Formula; Space group; Theory; Remark; Incompressibility [GPa]
Ca2PdCuP2; P-6m2; PBEsol; -; 85
tetragonal La4Ag3Zn; P4/mmm; PBEsol; -; 56
monoclinic Mg2Si2P3Sb; C2; SevenNet-l3i5 (machine-learned potential); -; 61
Ta2Pd3Ag; P4mm; MACE-MPA-0 (machine-learned potential); doubtful: the cell is unstable against strain in DFT; 197
hexagonal SrZn4Pd; P-6m2; HSE06; -; 64
tetragonal Ru4Zn2GaGe; P4/mmm; SevenNet-l3i5 (machine-learned potential); -; 188
Ca2SnTe3; P-3m1; PET-OMat-S (machine-learned potential); -; 37
monoclinic Ca4Sn2SeS7; Pm; SevenNet-0 (machine-learned potential); -; 45
GaB4P4Sb; Imm2; r²SCAN; -; 132
monoclinic MgNb2O6; C2/m; r²SCAN; -; 116
monoclinic Mg3Cu6AlGa2; C2/m; r²SCAN; -; 100
trigonal Mg6Ir2Cu; P-3m1; PET-OMAD-S (machine-learned potential); -; 85